formula & space group & method & result \\
\hline
BaGeSe2 & Pmc2_1 & r2SCAN+rVV10 & average frequency weighted by the Ba partial VDOS 93 1/cm; average frequency weighted by the Ge partial VDOS 136 1/cm; average frequency weighted by the Se partial VDOS 123 1/cm \\
KMgSb & P4/nmm & r2SCAN+rVV10 & average frequency weighted by the K partial VDOS 106 1/cm; average frequency weighted by the Mg partial VDOS 212 1/cm; average frequency weighted by the Sb partial VDOS 98 1/cm \\
Ba2Cu(AsO4)2 & C2/m & r²SCAN & average frequency weighted by the Ba partial VDOS 99 1/cm; average frequency weighted by the Cu partial VDOS 213 1/cm; average frequency weighted by the As partial VDOS 325 1/cm; average frequency weighted by the O partial VDOS 436 1/cm \\
Al3Sn(BO3)4 & R32 & r²SCAN & average frequency weighted by the Al partial VDOS 416 1/cm; average frequency weighted by the Sn partial VDOS 125 1/cm; average frequency weighted by the B partial VDOS 906 1/cm; average frequency weighted by the O partial VDOS 538 1/cm \\
Ba3Si6O12N2 & P-3 & r²SCAN & average frequency weighted by the Ba partial VDOS 91 1/cm; average frequency weighted by the Si partial VDOS 580 1/cm; average frequency weighted by the O partial VDOS 490 1/cm; average frequency weighted by the N partial VDOS 702 1/cm \\
lanthanum oxide bromide & P4/nmm & r²SCAN & average frequency weighted by the La partial VDOS 132 1/cm; average frequency weighted by the O partial VDOS 368 1/cm; average frequency weighted by the Br partial VDOS 100 1/cm \\
Na5Er4Si4O16F & I-4 & r²SCAN & average frequency weighted by the Na partial VDOS 179 1/cm; average frequency weighted by the Er partial VDOS 141 1/cm; average frequency weighted by the Si partial VDOS 604 1/cm; average frequency weighted by the O partial VDOS 475 1/cm; average frequency weighted by the F partial VDOS 271 1/cm \\
TeSe & P1 & r2SCAN+rVV10 & average frequency weighted by the Te partial VDOS 94 1/cm; average frequency weighted by the Se partial VDOS 122 1/cm \\
CdI2-type GeI2 & P-3m1 & r2SCAN+rVV10 & average frequency weighted by the Ge partial VDOS 96 1/cm; average frequency weighted by the I partial VDOS 74 1/cm \\
ordered Sr0.5Ca1.5Si & Pmc2_1 & r²SCAN & average frequency weighted by the Sr partial VDOS 98 1/cm; average frequency weighted by the Ca partial VDOS 156 1/cm; average frequency weighted by the Si partial VDOS 201 1/cm \\
ordered CoGa0.5Al0.5 & Fm-3m & r²SCAN & average frequency weighted by the Co partial VDOS 218 1/cm; average frequency weighted by the Ga partial VDOS 200 1/cm; average frequency weighted by the Al partial VDOS 320 1/cm \\
BaAgBiSe3 & P2_1/m & r2SCAN+rVV10 & average frequency weighted by the Ag partial VDOS 79 1/cm; average frequency weighted by the Ba partial VDOS 81 1/cm; average frequency weighted by the Bi partial VDOS 72 1/cm; average frequency weighted by the Se partial VDOS 121 1/cm \\
Sr2CaO3 & P-3m1 & r²SCAN & average frequency weighted by the Sr partial VDOS 151 1/cm; average frequency weighted by the Ca partial VDOS 214 1/cm; average frequency weighted by the O partial VDOS 314 1/cm \\
CHN5O3 & Cc & r2SCAN+rVV10 & average frequency weighted by the C partial VDOS 945 1/cm; average frequency weighted by the H partial VDOS 1593 1/cm; average frequency weighted by the N partial VDOS 794 1/cm; average frequency weighted by the O partial VDOS 488 1/cm \\
NiIrTeO6 & P-31c & r2SCAN+U & average phonon frequency 377 1/cm; Debye temperature from the mean phonon frequency 723 K; width of the widest forbidden frequency range between phonon bands 28 1/cm; energy of zero-point lattice vibrations 70.1 meV atom⁻¹; constant-volume specific heat capacity at 298 K 0.352 J g⁻¹ K⁻¹ \\
CuRhF6 & R-3 & r²SCAN & average frequency weighted by the Cu partial VDOS 243 1/cm; average frequency weighted by the Rh partial VDOS 267 1/cm; average frequency weighted by the F partial VDOS 326 1/cm \\
SrMgNi(PO4)2 & P-1 & r2SCAN+U & average frequency weighted by the Sr partial VDOS 130 1/cm; average frequency weighted by the Mg partial VDOS 308 1/cm; average frequency weighted by the Ni partial VDOS 224 1/cm; average frequency weighted by the P partial VDOS 643 1/cm; average frequency weighted by the O partial VDOS 514 1/cm \\
cubic perovskite rubidium magnesium trifluoride & Pm-3m & r²SCAN & average frequency weighted by the Rb partial VDOS 114 1/cm; average frequency weighted by the Mg partial VDOS 327 1/cm; average frequency weighted by the F partial VDOS 271 1/cm \\
barium squarate & I4/mcm & r²SCAN & average frequency weighted by the Ba partial VDOS 97 1/cm; average frequency weighted by the C partial VDOS 913 1/cm; average frequency weighted by the O partial VDOS 462 1/cm \\
C10H8CdN2O2S2 & P2_1/c & r2SCAN+rVV10 & average frequency weighted by the N partial VDOS 828 1/cm; average frequency weighted by the H partial VDOS 1663 1/cm; average frequency weighted by the Cd partial VDOS 103 1/cm; average frequency weighted by the C partial VDOS 844 1/cm; average frequency weighted by the O partial VDOS 452 1/cm; average frequency weighted by the S partial VDOS 269 1/cm \\
SiTeS & P21/c & r2SCAN+rVV10 & average frequency weighted by the Si partial VDOS 356 1/cm; average frequency weighted by the Te partial VDOS 99 1/cm; average frequency weighted by the S partial VDOS 249 1/cm \\
Sr4Cr3O9 & P1 & r2SCAN+U & average frequency weighted by the Sr partial VDOS 144 1/cm; average frequency weighted by the Cr partial VDOS 317 1/cm; average frequency weighted by the O partial VDOS 408 1/cm \\
L12-ordered CuAu3 & - & r²SCAN & average frequency weighted by the Cu partial VDOS 106 1/cm; average frequency weighted by the Au partial VDOS 92 1/cm \\
NaCuC2 & P4/mmm & r²SCAN & average frequency weighted by the Na partial VDOS 146 1/cm; average frequency weighted by the Cu partial VDOS 159 1/cm; average frequency weighted by the C partial VDOS 647 1/cm \\